La3Y3Al2C2 (space group Fmmm) by r2SCAN (remark: doubtful: the cell and its end members may not have kept one structure) -> E_mix (ref. Y3AlC and La3AlC, both Pm-3m) 40.31 meV/atom